Li2Pd3O7 (P-3c1) by DFT-r2SCAN => magnetization M 0.00 μB per atom
Mn2CaCl6 (Pnnm) by r2SCAN+U => magnetization M 0.00 μB per atom
WCrSrBaO6 (F-43m) by DFT-r2SCAN => magnetization M 0.20 μB per atom
Eu6Sn2CF (Fm-3m) by DFT-r2SCAN => magnetization M 4.11 μB per atom
Hg9O8Cl2 (P-1) by r2SCAN+rVV10 => magnetization M 0.00 μB per atom
Fe4O5 (Cmcm) by DFT-r2SCAN => magnetization M 0.01 μB per atom
W2Al2Sr3O12 (P-4m2) by DFT-r2SCAN => magnetization M 0.00 μB per atom
ThSc2EuO6 (Pmc2_1) by DFT-r2SCAN (remark: the magnetic order is undecided) => magnetization M 0.70 μB per atom